DFT results

As4Fe (space group C222_1), Ge_As defect, 8c site (0.22, 0.48, 0.7), most favorable growth conditions for this defect by r2SCAN with HSE06 band edges => formation energy with Fermi level in mid gap 0.39 eV
Mg7Al22O40 (space group Cm) by r²SCAN => energy above hull 41 meV/atom, cohesive energy 6.19 eV/atom, density 3.61 g/cm³
EuKO3Pd(201) surface (space group C2/m), top layer O, then Eu by r²SCAN => surface energy 0.78 J/m2
OS2Y2 (space group P2_1/c), Mg_Y defect, site multiplicity 4, Wyckoff letter e, coordinates 0.08 0.14 0.32 by DD-RSH-CAM (remark: further charges may be stable) => transition level above valence band (0/-1) 0.52 eV, transition level below conduction band (0/-1) 3.53 eV
BeTe2Zn(100) surface (space group Pmn2_1), top layer BeTe2Zn, then BeTe2Zn, from the bulk band edges by HSE06 => ionization energy 5.37 eV
Ba2Ga3Pd2(001) surface (space group C2/m), top layer Ga, then Ba by r²SCAN => work function 2.65 eV
Cu2MgSiS4 (space group I-42m), interstitial H, in the growth that favours it most by r2SCAN with HSE06 band edges => formation energy with Fermi level in mid gap 1.90 eV
C20H20N4O18Tb2 (space group P-1) by r2SCAN+rVV10 (remark: 4f levels left out) => layer electron affinity 0.78 eV, layer thickness between outermost nuclei 12.36 Å, layer spacing in the crystal 8.85 Å, shortest contact between layers 1.80 Å
IrY0.767Al0.233 (space group Pm-3m), random substitutional alloy by r²SCAN => mixing energy 119.9 meV/atom, interaction parameter 1.340 eV per shared site, net spin moment 0.00 μB/atom, density 12.02 g/cm³, volume above Vegard's law 1.1 %
T-YTaO4 (space group I41/a), (101) surface, ending in O over Y, from the bulk band edges by r²SCAN => electron affinity 0.80 eV
LiO4SiY(001) surface (space group P2_1/c), top layer O, then O and Li, from the bulk band edges by HSE06 => electron affinity 1.70 eV
N6Ta5 (space group P6_3/mcm), dilute Nb_Ta defect by r²SCAN (remark: with a chemical potential of -1.7 eV for the replaced atom) => heat of solution from its element -1.77 eV